With PBE+D3(BJ), we obtain for ZrPt3SSe7 (space group No. 156) (on the lattice of TiPt3SSe7) a density of electronic states g(E) within roughly 0.4 eV on either side of the Fermi level of 0.214 states/eV per atom.
With HSE06, we obtain for a freestanding sheet of CrOCl (+2.4% biaxial strain in its plane) a maximum site-projected spin moment of 2.945 μB.
With GGA-PBEsol, we obtain for Cs2SeBr6 (space group No. 225) (-2.4% uniaxial strain along [111]) a static relative permittivity of 8.
With PET-OMAD-S (machine-learned potential), we obtain for ordered Ge0.75Si0.25O2 (space group No. 12) a volume of 9 Å³/atom.
With GGA-PBE, we obtain for Co2HfWO8 (space group No. 38) (remark: not the ground state; doubtful: the gap is so narrow that the bands may be inverted) a harmonic mean of the directional hole effective masses of 4.302 m_0.
With LDA, we obtain for LiSn2B4 (space group No. 38) (remark: doubtful) a density of electronic states g(E) within roughly 0.2 eV on either side of the Fermi level of 0.292 states/eV per atom.
Calculations on Mn3Fe3Zr2N2 (space group No. 115) with LDA yield a calculated band gap of 0.0 eV.
Calculations on ScGaInAlO6 (space group Cm) (+0.8% uniaxial strain along [010]) with RPBE yield a calculated band gap of 3.0 eV.
With GGA-PBEsol, we obtain for CuAu-I ordered In0.5Ga0.5As (+0.8% biaxial strain in the (001) plane) (remark: without LO-TO splitting) a highest optical phonon frequency at Γ of 235 cm-1.
Calculations on Ru2Cl3Br3 (space group Amm2) (+2.4% biaxial strain in the (001) plane) with rVV10 yield a lattice constant a of 5.952 Å, a unit-cell parameter b of 11.07 Å, a lattice parameter c of 6.163 Å, a density ρ of 4.485 g/cm^3, a mean nearest-neighbour distance of 2.458 Å and a minimum distance from Ru to its nearest neighbors of 2.417 Å.
Calculations on HfTaNb2N4 (space group No. 12) (-2% uniaxial strain along [100]) with PET-OMat-S (machine-learned potential) yield a volume of 11 Å³/atom.
With GGA-PBE, we obtain for Sn3SeTe2 (space group No. 164) a lowest zone-center optical phonon frequency (negative if imaginary) of -25.95 cm-1.